Calculated properties

Q: What does PBEsol on rescaled r2SCAN geometries give for a suspended 0.45 nm diameter [100]-oriented nanowire of aluminium (Al) [Fm-3m] (4 atoms per unit cell, T = 300 K, transport along the wire axis) (remark: not checked against measurements; run without spin, though it may be magnetic)?
A: The ballistic conductance at E − EF = -0.2 eV is 3.99 G₀, the ballistic conductance at E − EF = -0.1 eV is 4.00 G₀, the ballistic conductance at E − EF = +0.1 eV is 4.00 G₀ and the ballistic conductance at E − EF = +0.2 eV is 4.00 G₀.

Q: What does RPBE ΔSCF on r2SCAN+rVV10 geometries give for a surface Cu atom (bonded to 9 Cu, and to Si of the adsorbate; level with the adsorbate-free surface's top heavy atom; Cu-Cu 2.49 to 2.56 Å, Cu-adsorbate Si 2.33 Å) beside reacted SiH3(NiPr2) (split into C6H16NSi (on Cu) and H (on Cu)) on clean Cu(111) (coverage = 1.14/nm2) (remark: its lab check passed, but had no case like this; other products may be lower)?
A: The Cu 2p3/2 binding energy (referenced to the Fermi level, calibrated to one measured line) is 933.07 eV and the copper 2p3/2 core-electron binding energy shift (ΔCEBE) from the same level in the substrate is 0.26 eV.

Q: What does harmonic transition-state theory on r2SCAN+rVV10//rev-vdW-DF2 give for the loss of one O atom from adsorbed CCHCHCO to the Ni(111) surface, leaving CCHCHC* and O* (remark: the same calculation in rev-vdW-DF2 missed its lab check on barriers)?
A: The log10 of the forward rate constant in s⁻¹ at 200 °C is 2.1, the log10 of the forward rate constant in s⁻¹ at 300 °C is 4.0, the log10 of the forward rate constant in s⁻¹ at 400 °C is 5.3 and the log10 kb (s⁻¹ per site, unit coverages) at 300 °C is 0.6.

Task: estimate the r2SCAN result for a Zn atom (neighbours O at 1.94, 1.96 and 2.07 Å; H at 1.62 Å; nearest metal Ga at 2.85 Å; 1.62 Å from the defect) at interstitial H (charge -1; as H on metal; nearest metals Zn at 1.6 Å, Ga at 1.8 Å, Ga at 2.7 Å, In at 3.1 Å and Ga at 3.3 Å) in amorphous InGaZnO4 (remark: such values missed their lab check; a learned potential made the glass; usually not the lowest form at this charge).
Answer: ⁶⁷Zn quadrupolar coupling constant C_Q 20.6 MHz and ηQ 0.14

Q: What does RPBE on r2SCAN geometries give for Au on N's site in WN [Pm-3m] (rich limits set by the pure elements or spontaneous vacancies, ignoring other compounds) (remark: not checked against measurements)?
A: The defect formation energy of dissolved Au, W-rich chemical potentials, bulk Au reference is 4.42 eV and the defect formation energy of dissolved Au, N-rich chemical potentials, bulk Au reference is 4.89 eV.

Q: What does rev-vdW-DF2 give for the reaction OBO* → BO* + O* on Ru(10-15) (remark: this method missed its lab check)?
A: The Ea from the adsorbed reactant is 1.10 eV.

Task: estimate the r2SCAN on HSE06 geometries result for the Ta_Hf defect in monoclinic hafnium(IV) oxide (charge -1, spin 1, about C1 symmetry, nucleus: Hf with 7 O at 2.06 to 2.24 Å, 4.04 Å from the atom with the most spin).
Answer: net unpaired spin inside the atomic Voronoi polyhedron 0.010 electrons

Q: What does r2SCAN with HSE06 band edges give for the Pdᵢ defect in w-aluminium nitride (remark: a lower state may be missing; less sure for a partly filled d or f shell; a charge may not be stable; an unsure finite-size correction; the host's gap may be too narrow)?
A: The (4+/3+) thermodynamic transition level above the valence band edge is 0.07 eV and the (4+/3+) thermodynamic transition level below the conduction band edge is 5.53 eV.